Simulation summary

crystal & space group & theory & result \\
\hline
lithium titanium sulfide (Li2TiS3) & #12 & HSE06 & calculated Eg^dir 1.74 eV \\
potassium metaaluminate & #19 & HSE06 & calculated Eg^dir 5.88 eV \\
TlRhSnBr6 & P1 & HSE06 & calculated Eg^dir 2.40 eV \\
anhydrous beryllium sulfate & #152 & HSE06 & calculated Eg^dir 9.21 eV \\
lithium magnesium manganese hydride (LiMgMnH6) & #119 & r2SCAN & calculated Eg^dir 0.53 eV \\
CdSnSeBr2 & Pnma & HSE06 & calculated Eg^dir 2.13 eV \\
CaWMoO7 & P1 & HSE06 & calculated Eg^dir 3.58 eV \\
Ba2CuO2Cl & R-3m & PBE & calculated Eg^dir 2.37 eV \\
LiAc2TaO6 & P21/c & HSE06 & calculated Eg^dir 5.80 eV; volumetric mass density 9.08 g/cm3; energy relative to the most stable decomposition products -16 meV/atom \\
rubidium sodium oxide (RbNaO) & #129 & r2SCAN & calculated Eg^dir 3.03 eV \\
magnesium iron chromium oxide (Mg3Fe9Cr4O24) & #1 & r2SCAN & calculated Eg^dir 0.53 eV \\
potassium silver bismuth sulfide (KAgBi2S4) & #36 & HSE06 & calculated Eg^dir 1.64 eV \\
copper scandium aluminum sulfide (Cu2ScAlS4) & #82 & HSE06 & calculated Eg^dir 2.83 eV \\
lithium beryllium aluminum nitride (LiBe4AlN4) & #15 & HSE06 & calculated Eg^dir 5.80 eV \\
thallium cadmium tin telluride (Tl2CdSnTe4) & #121 & HSEsol & calculated Eg^dir 0.81 eV; volumetric mass density 7.50 g/cm3; energy relative to the most stable decomposition products -24 meV/atom \\
AsITh & #166 & HSE06 & calculated Eg^dir 1.83 eV \\